DFT results

We ran ωB97X-D3(BJ) on the transition state for gas-phase ligand exchange between In(C2H5)2F and Zn(C2H5)2 to give In(C2H5)3 and Zn(C2H5)F (along the singlet reaction coordinate) and found that its Zn-F distance (forming bond) is 1.86 Å and its Zn-F Mayer bond order (forming bond) is 0.60.